Compound, Space group, Functional, Mean atomic volume [Å³/atom]
aluminum diboride (AlB2), #191, GGA-PBEsol, 8.5